{"compound": "BaIn2P2", "space_group": "P63/mmc", "method": "r2SCAN+rVV10", "m_e* (DOS) [m0]": 0.64, "N_C (300 K) [per cm³]": 1.3e+19, "energy separation between the two lowest conduction bands [eV]": 0.00, "effective hole mass [m0]": 0.17, "valence band DOS mass [m0]": 0.23, "hole effective density of states (Nv) at room temperature [per cm³]": 2.8e+18}
{"compound": "AgAlCr4Te8", "space_group": "F-43m", "method": "r2SCAN+rVV10", "m_e* (DOS) [m0]": 0.091, "N_C (300 K) [per cm³]": 6.9e+17, "energy of the next same-spin conduction band above the lowest conduction band [eV]": 1.04, "energy offset to the CBM of the other spin channel [eV]": 0.21, "effective hole mass [m0]": 0.81, "valence band DOS mass [m0]": 1.8}
{"compound": "Na2TlPuF6", "space_group": "R3", "method": "r2SCAN meta-GGA", "m_e* (DOS) [m0]": 23, "N_C (300 K) [per cm³]": 2.7e+21, "energy of the next same-spin conduction band above the lowest conduction band [eV]": 0.07, "energy offset to the CBM of the other spin channel [eV]": 0.87, "valence band DOS mass [m0]": 35, "hole effective density of states (Nv) at room temperature [per cm³]": 5.3e+21}
{"compound": "C11H12O3", "space_group": "P21", "method": "r2SCAN+rVV10", "m_e* (DOS) [m0]": 16, "N_C (300 K) [per cm³]": 1.6e+21, "energy separation between the two lowest conduction bands [eV]": 0.00, "effective hole mass [m0]": 20, "valence band DOS mass [m0]": 17, "hole effective density of states (Nv) at room temperature [per cm³]": 1.7e+21}